First-principles data

When interstitial Ti in Sr6TiO8 (Fm-3m) is calculated with DD-RSH-CAM, the trap level E_t − E_v (4+/3+) is 2.96 eV, the trap depth E_c − E_t (4+/3+) is 3.28 eV, the trap level E_t − E_v (3+/2+) is 4.93 eV and the trap depth E_c − E_t (3+/2+) is 1.31 eV.